Simulation summary

| Crystal | System | Method | Remark | Highest harmonic wavenumber of the defect's atoms, with the host held [cm-1] | Bader charge of that O [e] |
|---|---|---|---|---|---|
| interstitial oxygen in amorphous InGaZnO4 quenched at 270 K/ps | charge -2, as an oxide ion, with O bonded to Ga at 1.86 Å, Zn at 1.98 Å, Zn at 2.17 Å, In at 2.33 Å | r²SCAN | a learned potential made the glass | 581 | -1.32 |